Computed values

lanthanum rhodium germanide (La2Rh2Ge) (space group C2/c)
functional: r2SCAN meta-GGA
enthalpy of formation: -0.89 eV per atom